intermetallic Fe5Zn (space group Cmmm, No. 65)
functional: MACE-MPA-0 (machine-learned potential)
V/N: 12.1 Å3/atom

intermetallic Ca3Mg2Ag (space group P4/mmm, No. 123), (110) facet, 10.5 Å thick
functional: r²SCAN+D3(BJ)
surface energy: 0.75 J m⁻²

Ba3Sr3Mg3Zn2HgN3 (space group Pmmm, No. 47)
functional: PET-OMat-S (machine-learned potential)
max. Γ phonon freq. (computed cell): 540.8 cm⁻¹
alloy formation enthalpy from the Pmmm parent compounds BaSrMgZnN and BaSrMgHgN: -0.102 meV/atom

RaSb2O6 (space group P-31m, No. 162), Sn dopant on a Sb site (Sn_Sb), site fraction 1/12
functional: DFT-LDA
net spin magnetic moment per cell: 1.003 μB
maximum spin magnetic moment on a single atom: 0.087 μB